{"compound": "Al(CH3CH(CH2)CH3)3 adsorbed on Al/Ni-terminated NiAl(110) precovered with 2.4 Me-amd per nm²", "system": "1.64 nm² cell, Me-amd: N,N'-dimethylacetamidinate", "method": "RPBE//rev-vdW-DF2", "remark": "the same calculation in rev-vdW-DF2 missed its lab check on clean surfaces; it may split as it lands", "adsorption energy E_ads (negative = bound) [eV]": 0.66}
{"compound": "a-In–Ga–Zn–O with cation ratio In:Ga:Zn = 1:3:2", "system": "O atom (neighbours Ga at 1.83 Å (which has 4 O), Ga at 1.89 Å (4 O), Zn at 2.18 Å (5 O), In at 2.50 Å (6 O); 3.86 Å from the defect) at an O vacancy (charge +2; the missing O was bonded to 3 Ga; nearest metals Ga at 1.9 Å, Ga at 2.1 Å, Ga at 2.4 Å, Ga at 3.3 Å and Ga at 3.3 Å), 1 eV broadening, energy scale calibrated to ZnO's measured peak", "method": "r²SCAN with half a core hole", "remark": "such values missed their lab check; a learned potential made the glass; includes a lasting rearrangement of the glass", "rising-edge energy at 0.25 Mb in the O K-edge absorption spectrum [eV]": 532.48, "centroid energy of the O K-edge absorption spectrum between 528 and 548 eV [eV]": 538.75, "E_peak (O K-edge XAS, peak 1 of 3) [eV]": 535.1, "photon energy of O K-edge absorption peak 2 of 3 [eV]": 537.6, "oxygen K-edge NEXAFS peak position (3rd peak out of 3) [eV]": 540.9}